First-principles data

[r2SCAN+D4+SOC] AuK₂Br₂Cl₂ (space group #65), (001) plane strained biaxially by -1%: mean atomic volume = 30.4 Å3/atom
[CAM-B3LYP] MgCaSrS₃ (space group #15): mean atomic volume = 23.0 Å3/atom
[r²SCAN] Sn₂AlCuO₆ (space group #146): mean atomic volume = 10.9 Å3/atom
[PET-MAD-S 1.6+D3(BJ) (machine-learned potential)] CdCuAgSiS₄ (space group #82): mean atomic volume = 20.2 Å3/atom
[PET-MAD-S 1.6+D3(BJ) (machine-learned potential)] Cd₂MgS₂Se (space group #44), P = 1 GPa: mean atomic volume = 24.7 Å3/atom
[r²SCAN] CuScSi (space group #194), (0001) plane strained biaxially by -1.6%: mean atomic volume = 15.7 Å3/atom
[BEEF-vdW] MgAgAsS₄ (space group #82): mean atomic volume = 23.7 Å3/atom
[HSE06] TiSiO₄ (space group #119): mean atomic volume = 9.9 Å3/atom